r²SCAN+rVV10 on rescaled rev-vdW-DF2 geometries run on substitutional Pt on one Al site 4.0 Å below the Al-terminated Al3Ta(110) surface (remark: the same calculation in rev-vdW-DF2 missed its lab check on pure metals) finished: reaction energy ΔE for host + Pt(s) → Pt-substituted host + Al(s) = 0.11 eV
RPBE on rescaled rev-vdW-DF2 geometries run on one Ge atom replacing one Si atom 4.4 Å under the Si-terminated (111) face of TiSi2 in the C54 structure, axis convention a < b < c (remark: the same calculation in rev-vdW-DF2 missed its lab check on pure metals; the clean surface is partly reconstructed) finished: reaction energy ΔE for host + Ge(s) → Ge-substituted host + Si(s) = 0.35 eV
r²SCAN+rVV10 on rescaled rev-vdW-DF2 geometries run on Br in place of one Rh atom 4.5 Å below the stepped Rh(211) surface (remark: the same calculation in rev-vdW-DF2 missed its lab check on pure metals; the slab may have a lower magnetic state) finished: formation energy of substitutional Br on the Rh site relative to HBr(g) − 1/2 H2(g) and Rh(s) = 3.51 eV
BEEF-vdW on rescaled rev-vdW-DF2 geometries run on Ti in place of one Ir atom 2.2 Å below the Ir(111) surface (remark: the same calculation in rev-vdW-DF2 missed its lab check on pure metals) finished: reaction energy ΔE for host + Ti(s) → Ti-substituted host + Ir(s) = -3.26 eV, segregation energy E_seg with respect to the same type of site at a depth of 4.4 Å (negative if this site is favoured) = -0.65 eV
BEEF-vdW on rescaled rev-vdW-DF2 geometries run on single Ge impurity on a subsurface Ni site 3.4 Å deep in ferromagnetic Ni(100) (remark: the same calculation in rev-vdW-DF2 missed its lab check on pure metals) finished: formation energy of substitutional Ge on the Ni site, referenced to solid Ge and ferromagnetic solid Ni = -0.79 eV, segregation energy E_seg with respect to the same type of site at a depth of 5.2 Å (negative if this site is favoured) = 0.03 eV
rev-vdW-DF2 run on Sb in place of one Ni atom 0.7 Å below the Ni-terminated δ-Ni2Si(100) surface, axes b < a < c, Sb relaxes off the site (remark: this method missed its lab check on pure metals; the clean slab may be magnetic) finished: E_f(Sb_Ni) vs. SbH3(g) − 3/2 H2(g) and FM solid Ni = -1.52 eV
BEEF-vdW on rescaled rev-vdW-DF2 geometries run on Ta(110) slab with a single Mn-for-Ta substitution at 2.2 Å depth (remark: the same calculation in rev-vdW-DF2 missed its lab check on pure metals; a lower magnetic state may have been missed) finished: ΔE_subst with atomic Mn(g) as source and Ta(s) as sink = -3.27 eV
BEEF-vdW on rescaled rev-vdW-DF2 geometries run on Mo(110) slab with a single Ni-for-Mo substitution at 4.4 Å depth (remark: the same calculation in rev-vdW-DF2 missed its lab check on pure metals) finished: E_f(Ni_Mo) referenced to solid Mo and FM bulk Ni = 0.84 eV
BEEF-vdW on rescaled rev-vdW-DF2 geometries run on substitutional Ge atom in the top layer of Ru(0001) (remark: the same calculation in rev-vdW-DF2 missed its lab check on pure metals) finished: reaction energy ΔE for host + Ge(s) → Ge-substituted host + Ru(s) = -1.44 eV, segregation energy E_seg with respect to the same type of site at a depth of 4.2 Å (negative if this site is favoured) = -1.68 eV
r²SCAN+rVV10 on rescaled rev-vdW-DF2 geometries run on Pt in place of one Si atom in the top plane of the Si-terminated NbSi2(10-12) surface (remark: the same calculation in rev-vdW-DF2 missed its lab check on pure metals) finished: reaction energy ΔE for host + Pt(s) → Pt-substituted host + Si(s) = 0.92 eV, segregation energy E_seg with respect to the same type of site at a depth of 4.1 Å (negative if this site is favoured) = -0.29 eV
RPBE on rescaled rev-vdW-DF2 geometries run on Ru in place of one Cu atom in the top plane of the Cu(100) surface (remark: the same calculation in rev-vdW-DF2 missed its lab check on pure metals) finished: reaction energy ΔE for host + Ru(s) → Ru-substituted host + Cu(s) = 1.72 eV, segregation energy E_seg with respect to the same type of site at a depth of 5.4 Å (negative if this site is favoured) = 0.79 eV
r²SCAN+rVV10 on rescaled rev-vdW-DF2 geometries run on substitutional As at the Ta site 3.3 Å below the Si-terminated TaSi2(10-12) surface (remark: the same calculation in rev-vdW-DF2 missed its lab check on pure metals; metastable, as a structure with a displaced host atom lies lower) finished: energy change on replacing one tantalum atom with arsenic drawn from gaseous AsH3 less 3/2 H2, the removed atom going to solid tantalum = 3.75 eV